Computed values

DFT-PBE gives inverse perovskite InLa₃N a bulk modulus K of 66 GPa. SevenNet-0 (machine-learned potential) gives CoRuGeSi in #99 a bulk modulus K of 195 GPa. SevenNet-l3i5 (machine-learned potential) gives SnIn₂CdO₆ in #187 a bulk modulus K of 112 GPa. DFT-PBEsol predicts that rock salt hafnium carbide in #225 has a bulk modulus K of 256 GPa. Measurements on HfC (Fm-3m) find a bulk modulus of 241 GPa (298 K). DFT-r2SCAN gives Mo₂VZr in #10 a bulk modulus K of 183 GPa. SevenNet-0+D3(BJ) (machine-learned potential) predicts that beta-Sn3N4 in P63/m has a bulk modulus K of 110 GPa. Measurements on Sn3N4 (γ, spinel, Fd-3m) find a bulk modulus of 149 GPa (equation of state). DFT-PBE gives NbV3C4 in Pm-3m a bulk modulus K of 298 GPa. PET-MAD-S 1.6 (machine-learned potential) predicts that Cd₄Hg₂Se₃Te₃ in #156 has a bulk modulus K of 42 GPa.